Mg2Y3Au2AgIn (Amm2), (110) face, 7.7 Å film; r²SCAN+D3(BJ)-ATM+SOC; work function 3.44 eV
Cs2TaBr6 (P-3m1), (0001) surface, 18.8 Å film; r²SCAN+SOC; work function 3.50 eV
Sr2CaAg3 (P-3m1), (10-10) face, 9.3 Å film; DFT (LDA); work function 2.11 eV
AuGa, (10-10) film, about 10 Å thick, with Pb for the outermost Ga; DFT-HSE06; work function 3.80 eV